Compound  Symmetry  Theory  Remark  ω_max(Γ) [cm-1]
PtFeLaGe2  No. 119  MACE-MPA-0 (machine-learned potential)  without LO-TO splitting  204